HSE06 ΔSCF on r²SCAN+rVV10 geometries run on bare monoclinic HfO2(-111), surface Hf atom (bonded to 6 O and 2 H, and to B of the adsorbate; 1.3 Å below the adsorbate-free surface's top heavy atom) beside reacted B2H6 (rearranged), coverage 0.76 per nm² (remark: its lab check passed, but had no case like this; other products may be lower; less sure for a transition metal in a compound) finished: Hf 4f7/2 BE shift from the substrate signal = 0.12 eV